DFT results

diffusion of zinc along the Σ3 (112)[11̄0] symmetrical tilt grain boundary in face-centered cubic rhodium; DFT (r2SCAN) (remark: this method missed its lab check); Em(Zn_Rh–V_Rh) along [11̄0] 0.98 eV; Em(Zn_Rh–V_Rh) along [111̄] 0.99 eV; diffusion barrier of the Zn interstitial or interstitialcy along [11̄0] 0.94 eV